## ordered Zr<sub>0.25</sub>Hf<sub>0.75</sub>Si [Pm, No. 6]
LDA results
calculated energy band gap: 0.00 eV